Computed values

compound	functional	remark	electronic reaction energy [eV]	reaction free energy with each gas at 1 bar (200 °C) [eV]	reaction free energy with each gas at 1 bar (300 °C) [eV]	reaction free energy with each gas at 1 bar (400 °C) [eV]
reaction NiCp2(g) + 5 H2(g) → Ni(s) + 5 C2H4(g)	rev-vdW-DF2	this method missed its lab check, putting depositions too far uphill	-1.14	-0.53	-0.55	-0.55
the reaction WH2Cp2(g) + 1/4 CH3CH(CH3)OH(g) → W(s) + 7/2 CH3CCH(g) + 1/4 CO(g)	optB88-vdW//rev-vdW-DF2	this method missed its lab check, putting depositions too far uphill	4.67	2.14	1.64	1.15
reaction CuI(g) → Cu(s) + 1/2 I2(g)	optB88-vdW//rev-vdW-DF2	this method missed its lab check, putting depositions too far uphill	-1.61	-1.14	-1.04	-0.95